Computed values

When molybdenum-site iridium (IrMo) (site 1 of 2) in beta′-MoO3 [P21/c] (substitution level 1/8) is calculated with PBEsol (remark: doubtful: the moment doesn't fit the electron count, so bands are partly filled on this k-mesh), the net magnetic moment of the simulation cell (spin only) is 2.333 μB and the largest atomic spin magnetic moment is 0.724 μB.
We ran PBEsol on a neutral nitrogen interstitial (N_i) in Mg-Co compound MgCo [Fd-3m] (periodic cell with 24 atoms) (remark: doubtful) and found that its net magnetic moment of the simulation cell (spin only) is 13.68 μB.